{"formula": "lanthanum scandium copper silicide (LaScCu2Si2)", "sg": "P-3m1", "xc": "r2SCAN", "colour parameter L*": 75, "CIELAB a* (+ red, − green)": -4, "yellowness (b*)": 7, "chroma C*": 8}
{"formula": "TeSe", "sg": "I4/m", "xc": "r2SCAN+rVV10", "colour parameter L*": 81, "CIELAB a* (+ red, − green)": 1, "yellowness (b*)": -3, "chroma C*": 3}
{"formula": "tantalum carbide (Ta2C)", "sg": "P-31m", "xc": "r2SCAN", "colour parameter L*": 76, "CIELAB a* (+ red, − green)": -2, "yellowness (b*)": 0.00, "chroma C*": 2}
{"formula": "Mg5Au6Ge", "sg": "Cmmm", "xc": "r2SCAN", "colour parameter L*": 91, "CIELAB a* (+ red, − green)": 1, "yellowness (b*)": 0.00, "chroma C*": 1}
{"formula": "Cu5Au6Zn intermetallic", "sg": "Immm", "xc": "r2SCAN", "colour parameter L*": 85, "CIELAB a* (+ red, − green)": 4, "yellowness (b*)": 15, "chroma C*": 16}
{"formula": "LaAsS", "sg": "Pnma", "xc": "r2SCAN", "colour parameter L*": 68, "CIELAB a* (+ red, − green)": -2, "yellowness (b*)": -4, "chroma C*": 5}
{"formula": "TmHg3 intermetallic", "sg": "P6_3/mmc", "xc": "r2SCAN", "colour parameter L*": 86, "CIELAB a* (+ red, − green)": 3, "yellowness (b*)": 5, "chroma C*": 6}
{"formula": "Y6Ru5Cu intermetallic", "sg": "Immm", "xc": "r2SCAN", "colour parameter L*": 74, "CIELAB a* (+ red, − green)": 3, "yellowness (b*)": 8, "chroma C*": 9}